Q: What does r2SCAN+rVV10 give for a surface Cu atom (bonded to 9 Cu, and to Co of the adsorbate; level with the adsorbate-free surface's top heavy atom; one of 2 alike) beside the adsorbed product of the step CoCp(CO)2 → Co(C5H5)(CO)* + CO* on bare Cu(111) (coverage 1.14 per nm²) (remark: not fully relaxed in its magnetic state; the product may have lower forms)?
A: The length of the shortest copper–copper bond is 2.50 Å, the longest Cu–Cu bond length is 2.54 Å and the Cu(surface)-Co(adsorbate) bond distance is 2.48 Å.